compound	case	method	theoretical electronic band gap [eV]	lab value
alpha-lead(II) oxide	nanosheet, 4 monolayers	LDA	1.5	bulk PbO (tetragonal, P4/nmm): band gap 1.9 eV (indirect)